Simulation summary

| formula | symmetry | functional | enthalpy of formation [eV atom⁻¹] |
|---|---|---|---|
| Nb3P4Ti | Pmm2, No. 25 | HSE | -0.93 |